Ag2Ge2Si2As5P (#1); optB86b-vdW (remark: doubtful: it includes the strain energy of another functional's geometry); energy of mixing from AgGeSiP3 and AgGeSiAs3 in the Cm structure 5.633 meV/atom